First-principles data

Crystal & Space group & Case & Method & Remark & Result \\
\hline
Hf$_{3}$Ta$_{2}$C$_{3}$N$_{2}$ & I4/mmm & - & r²SCAN & - & average volume per atom 11.6 Å^3/atom \\
ErNiAs & F-43m & - & PBEsol+U & - & magnetic moment 1.00 μB/atom \\
H$_{3}$Se$_{2}$ & P1 & pressure: 2 GPa & r2SCAN+D3(BJ) & - & theoretical band-gap energy 2.25 eV \\
β-HgS & - & ε_[111] = -3.6%, uniaxial & PET-OMat-S+D3(BJ) (machine-learned potential) & - & E(ε) − E(0) 6.621 meV/atom; uniaxial stress (+ tensile, − compressive) -2.169 GPa \\
C$_{8}$H$_{9}$N$_{3}$O$_{2}$Se$_{2}$ & P-1 & using the C$_{8}$H$_{9}$N$_{3}$O$_{2}$S$_{2}$ cell parameters & HSE06+D3(BJ) & - & theoretical minimum direct band gap 3.319 eV; Hill shear modulus 7.92 GPa; E$_{VRH}$ 20.94 GPa; Poisson's ratio (Voigt–Reuss–Hill average) 0.321 \\
GeSeTe & Immm & - & r2SCAN+D3(BJ) & - & density of states N(E) averaged over approximately E$_{F}$ ± 0.2 eV 0.210 states/eV per atom \\
MnNi$_{7}$ & Im-3m & - & PET-OMat-S (machine-learned potential) & doubtful: the cell is unstable against strain in DFT & elastic stiffness c11 136.1 GPa; elastic stiffness c12 194.3 GPa; elastic stiffness c44 149.4 GPa \\
Rb$_{2}$CuNiCl$_{6}$ & P-3m1 & under biaxial strain of +1% in the (0001) plane & r²SCAN & doubtful & magnetic moment 0.30 μB/atom \\
In5GaSb5As & P3m1 & - & r²SCAN & - & crystallographic density D$_{x}$ 5.556 g/cm^3; average nearest-neighbour interatomic distance 2.744 Å; lattice parameter a 4.538 Å; lattice parameter c 22.24 Å; average Sb-site bond length (4 nearest neighbors) 2.795 Å \\
PbZn$_{4}$Se$_{2}$Te$_{3}$ & C2/m & pressure: 1.5 GPa & SevenNet-l3i5 (machine-learned potential) & - & average volume per atom 24.5 Å^3/atom \\
MgCdZn4Se6 & P3m1 & - & SevenNet-l3i5 (machine-learned potential) & - & lowest zone-center optical phonon frequency (negative if imaginary) 23.93 1/cm \\
AgCu$_{3}$Au$_{3}$In & P-6m2 & - & r²SCAN & - & theoretical band-gap energy 0.00 eV \\